{"compound": "Zr4TaN5", "space_group": "I4/mmm, tetragonal", "method": "r²SCAN", "net magnetization [μB per atom]": 0.00}
{"compound": "La15Cu16InO16S16", "space_group": "I4mm", "method": "r²SCAN", "calculated bandgap [eV]": 0.82}
{"compound": "Nb6Ni16Ge3As4", "space_group": "R-3m, rhombohedral", "method": "r²SCAN", "average volume per atom [Å3/atom]": 12.8}
{"compound": "HfTi3O8", "space_group": "C222", "method": "HSE", "calculated direct band gap [eV]": 3.81, "calculated band-gap energy (incl. SOC) [eV]": 3.81}
{"compound": "ZnBeSi2N4", "space_group": "Pc, monoclinic", "method": "r²SCAN", "electronic contribution to the dielectric constant from r2SCAN": 4.56}
{"compound": "lacunar spinel AlV4S8", "space_group": "R3m, rhombohedral", "method": "r²SCAN", "density ρ [g/cc]": 3.55, "energy relative to competing phases [meV atom⁻¹]": 19, "cohesion energy [eV/atom]": 4.71}
{"compound": "Mg5Ga2Se8", "space_group": "P2, monoclinic", "method": "r²SCAN", "E_f [eV/atom]": -1.19}
{"compound": "Ag39Te4", "space_group": "P-42m, tetragonal", "method": "r2SCAN+rVV10", "net magnetization [μB per atom]": 0.00}
{"compound": "ZrTi3N4", "space_group": "Pm-3m", "method": "r2SCAN+rVV10", "net magnetization [μB per atom]": 0.00}
{"compound": "LiYb6Cu22", "space_group": "Fm-3m, cubic", "method": "r²SCAN", "net magnetization [μB per atom]": 0.00}
{"compound": "CoTe3", "space_group": "Pnnm", "system": "(103) surface, no spin", "method": "r2SCAN+rVV10", "vacuum work function [eV]": 4.90}
{"compound": "PbS2", "space_group": "I4/mcm, tetragonal", "method": "a learned potential, on slabs that it relaxed and DFT didn't", "⟨γ⟩_Wulff (MLIP-relaxed slabs, not DFT-relaxed) [J m-2]": 0.45, "percentage area of the dominant form in the equilibrium habit, from slabs optimised with a machine-learned interatomic potential and not DFT [%]": 63, "equilibrium crystal shape (ECS) flatness (slabs relaxed by ML potential, not DFT)": 1.27, "Wulff shape elongation (MLIP-relaxed slabs, no DFT relaxation)": 1, "ECS sphericity from MLFF-relaxed slabs without DFT relaxation": 0.93}